DFT results

We ran r2SCAN+rVV10 on Cu2AlBS4 (space group I-4) and found that its ρ is 3.80 g cm⁻³, its formation energy with respect to competing phases is 12 meV per atom and its atomization energy per atom is 4.53 eV per atom.
We ran GGA-PBEsol on Ca3GeN (space group Pm-3m) and found that its net spin moment is 0.0 μB/atom.
We ran r2SCAN meta-GGA on Sc2N (space group Fd-3m) (spin-orbit: if heavy) and found that its r2SCAN logarithmically averaged phonon energy ħω_log, with the spin-orbit coupling correction if any is 32.1 meV, its clean-limit London penetration depth (r2SCAN, with any spin-orbit correction) is 76 nm, its clean-limit coherence length (r2SCAN, with any SOC correction) is 1155 nm and its electron–phonon coupling constant times mean square phonon energy (r2SCAN, including any spin–orbit correction) is 493 meV².
We ran r2SCAN, with independent particles on Fe2CrAl (space group Fm-3m) and found that its film extinction coefficient at 193 nm is 1.79 and its n_film(193 nm) is 1.61.
When CaIr2P2 (space group P3221) (temperature: 600, bands: hse06, doping: 19) is calculated with Boltzmann transport in two models of scattering (r2SCAN's bands fitted to HSE06's, with spin-orbit coupling), the two-signed thermopower at 600 K is 60 uV/K.
We ran r2SCAN meta-GGA on Ti2GeH (space group P63/mmc) and found that its ρ is 5.57 g cm⁻³, its formation energy with respect to competing phases is 295 meV per atom, its atomization energy per atom is 4.29 eV per atom and its DOS at EF is 0.50 per eV per atom.
When Hf4ZrN5 (space group R3m) is calculated with r2SCAN with the coupling to phonons, the Sommerfeld constant γ from r2SCAN is 16.23 mJ/(mol K²).
We ran r2SCAN+rVV10 on the (111) surface of NaErTi2O6 (space group Pmc21) and found that its surface energy γ is 1.5 J m⁻².
We ran r2SCAN+rVV10, from the optical spectrum on Ag2TeS2 (space group C2/m) and found that its plasma frequency ωp of the free electrons is 2.65 eV.
We ran r2SCAN meta-GGA on Zr4Zn2O (space group P4/mmm) and found that its net spin moment is 0.0 μB/atom.
We ran r2SCAN meta-GGA on perovskite LuGaO3 and found that its E_f is -3.0 eV per atom.
We ran r2SCAN meta-GGA on Ag3SbO4 (space group P4122) and found that its ρ is 7.58 g cm⁻³, its formation energy with respect to competing phases is 6 meV per atom and its atomization energy per atom is 3.59 eV per atom.
We ran r2SCAN meta-GGA on Sc2RhAl (space group Fm-3m) and found that its E_f is -0.7 eV per atom.
When Mg2TaAlB8 (space group P6/mmm) is calculated with r2SCAN, harmonic, the r2SCAN frequency of the lowest optical mode at Γ (negative values denote imaginary frequencies) is 88 cm-1, the max. phonon frequency at q = 0 (r2SCAN, without NAC) is 924 cm-1, the lowest wavenumber of the cell-doubling phonons calculated with r2SCAN (negative if imaginary) is 35 cm-1, the frequency of the most unstable phonon mode from r2SCAN (negative, or 0 if all modes are stable) is 0 cm-1, the maximum phonon frequency (r2SCAN) is 934 cm-1 and the average phonon frequency (r2SCAN) is 510 cm-1.
When ScHfN2 (space group I41/amd) (spin-orbit: if heavy) is calculated with Eliashberg theory (on r2SCAN's linear response, with PBEsol's spin-orbit correction), the superconducting critical temperature Tc from the isotropic Eliashberg equations is 2.1 K, the anisotropic Eliashberg Tc (r2SCAN, with any spin-orbit correction) is 2.3 K, the electron-phonon mass enhancement parameter λ is 0.48, the r2SCAN logarithmically averaged phonon energy ħω_log, with the spin-orbit coupling correction if any is 36.9 meV, the electronic heat capacity coefficient calculated with r2SCAN, after any correction for spin-orbit interaction is 3.16 mJ/(mol K²) and the clean-limit London penetration depth (r2SCAN, with any spin-orbit correction) is 36 nm.
When the (100) face of Al5As3Se3 (space group Pmm2) is calculated with r2SCAN+rVV10, the surface energy γ is 0.8 J m⁻².
We ran r2SCAN meta-GGA on Mn2CoB2 (space group Cmmm) and found that its shear modulus of elasticity is 163 GPa and its elastic modulus is 391 GPa.
When CdAl4Sb4S (space group R3m) (temperature: 300) is calculated with GGA-PBEsol, the κ_lat,c (300 K, BTE, PBEsol) is 8.31 W/mK.
When Mg2HgCdS4 (space group I-42m) is calculated with r2SCAN+rVV10, the bulk elastic modulus is 61 GPa.
We ran r2SCAN+U on Fe4(PO4)3 (space group Cc) and found that its net spin moment is 0.0 μB/atom.
We ran r2SCAN meta-GGA on Mn4FeGa (space group C2/m) and found that its shear modulus of elasticity is 72 GPa and its elastic modulus is 173 GPa.
When Ga5N3S3 (space group Pmm2) is calculated with r2SCAN+rVV10, the cell volume per atom is 15 Å3/atom.
When LaMoO3 (space group Pnma) (temperature: 300, mass of: La, mass: 88.9) is calculated with Boltzmann equation in r2SCAN+U, with La's mass set to 88.9, the average phonon linewidth-to-frequency ratio at 300 K from the r2SCAN+U Boltzmann transport equation with the mass of one element modified is 1.97 %, the relative coherence contribution to the lattice thermal conductivity at 300 K (BTE, r2SCAN+U, mass of one element modified) is 7.32 %, the relative contribution of four-phonon processes to the scattering of heat-carrying modes at 300 K, from the r²SCAN+U Boltzmann transport equation with the atomic mass of one element modified is 8.3 % and the mean free path above which phonons carry half of the heat at 300 K (Boltzmann transport equation, r²SCAN+U, altered mass for one element) is 31.0 nm.
When Sr2TeBr2 (space group R-3m) is calculated with r2SCAN+rVV10, the ρ is 4.18 g cm⁻³, the formation energy with respect to competing phases is 44 meV per atom and the atomization energy per atom is 4.10 eV per atom.